Computed values

1. Lu2Si2O7 (C2/m), Te substituting for Si, 1 in 6: DFT-HSE06 lattice parameter along the a axis 6.819 Å, unit-cell parameter b 8.949 Å, c-axis length 4.790 Å, average of the 4 shortest interatomic distances from the doping site 1.946 Å, relative change in mean atomic volume 2.005 %
2. CaMg4Sn3 (P4/mmm, tetragonal), substitutional Cd impurity at the Mg site, 12.5% Cd-doped: DFT-r2SCAN electronic DOS in a window of about ±0.4 eV centered on the Fermi energy 0.203 states/eV per atom
3. HfTiPtS6 (P3m1, trigonal), neutral S-on-Pt antisite defect, 36 atoms per supercell, pure elements as reference: rVV10 formation energy E_f 2.3 eV
4. CoSn4 (Ccce, orthorhombic), (010) surface plane, 11.5 Å thin film: DFT (LDA) (remark: doubtful) electronic DOS in a window of about ±0.2 eV centered on the Fermi energy 0.489 states/eV per atom
5. Sc2SbS (Pnma), (100) surface, 9.9 Å film: DFT-r2SCAN work function 4.2 eV
6. GaSH (P1, triclinic), substitutional P impurity at the S site (site 1 of 2), 1 out of 8: r²SCAN+D3(BJ) total spin moment per cell 1 μ_B, largest atomic spin magnetic moment 0.293 μ_B
7. BaAu2O2 (I4_1/amd, tetragonal), neutral H interstitial, 30 atoms per supercell, pure elements as reference: DFT-r2SCAN formation energy E_f 0.8 eV
8. ferroelectric LN (R3c, rhombohedral): PBEsol0 calculated widest band gap in the vicinity of the Fermi level 5.754 eV, calculated HOMO-LUMO energy gap ΔEHL 5.754 eV; vs experiment: optical gap = 3.78 eV (single crystal, indirect, non-reduced crystal, optical absorption)
9. V4AgAuS8 (Cm, monoclinic): vdW-DF3-opt1 electronic DOS in a window of about ±0.4 eV centered on the Fermi energy 0.594 states/eV per atom
10. ZnPSeS2, neutral Se-on-P antisite defect in a sheet, 30 atoms per supercell, pure elements as reference: DFT (LDA) (remark: doubtful: it includes the strain energy of another functional's geometry) formation energy E_f 1.6 eV
11. Ti4InGeN2 (P-6m2, hexagonal), (11-20) surface plane, 4.5 Å thin film: r²SCAN+SOC (remark: doubtful: it includes the strain energy of another functional's geometry) surface energy 1.9 J/m²
12. UPt (Cmcm, orthorhombic), (001) surface plane, 9.9 Å thin film: DFT (LDA) net magnetic moment μ 0.6 μB per atom
13. K4BeP2 (R-3m, rhombohedral), (11-20) surface plane, 5.5 Å thin film: DFT-PBEsol electron affinity χ 1.3 eV
14. FeCuO (P4/nmm): DFT-HSE06 (remark: not the ground state) electronic DOS in a window of about ±0.2 eV centered on the Fermi energy 0.252 states/eV per atom, spin polarisation of the electronic states near the Fermi level -42.01 %, largest atomic spin magnetic moment 3.709 μ_B
15. Ba3In5 (P6_3/mmc, hexagonal), substitutional Zn impurity at the In site (3-fold site), 1 out of 20: DFT-HSE06 substitutional energy 0.6 eV
16. YAgS2 (C2/m, monoclinic): DFT-PBEsol polycrystalline shear wave velocity 2.159 km/s, ΘD (elastic) 256.1 K
17. Mo2VS3Se3 (Cm): rev-vdW-DF2 enthalpy of formation -0.9 eV per atom
18. Cd2SnGeAs4 (I-4, tetragonal), (100) surface plane, 6.0 Å thin film: DFT-r2SCAN IP 4.8 eV
19. TlAuSe (C2/m): MVS (remark: doubtful: the average over energy may be far from the value at the Fermi level itself, and can even change the other way) electronic DOS in a window of about ±0.4 eV centered on the Fermi energy 0.119 states/eV per atom
20. Pd3Au8 (C2/m, monoclinic), (100) surface plane, 8.6 Å thin film: DFT-HSE06 electronic DOS in a window of about ±0.2 eV centered on the Fermi energy 0.218 states/eV per atom
21. Ag3Zn3Ga2 (C2/m), (010) surface, 8.5 Å film: DFT (LDA) work function 4.1 eV
22. ZrNiCu4 (F-43m, cubic), neutral Zr vacancy, supercell size: 24 atoms: v2-sregTM electronic DOS in a window of about ±0.4 eV centered on the Fermi energy 0.548 states/eV per atom
23. Ti10VSb5 (C2), neutral V-on-Sb antisite (next to 10 Ti), 32-atom cell: DFT (LDA) electronic DOS in a window of about ±0.4 eV centered on the Fermi energy 1.085 states/eV per atom
24. Zr3TiN4 (I4/mmm, tetragonal), (100) surface plane, 9.0 Å thin film: optB88-vdW (remark: doubtful: it includes the strain energy of another functional's geometry) surface energy 1.7 J/m²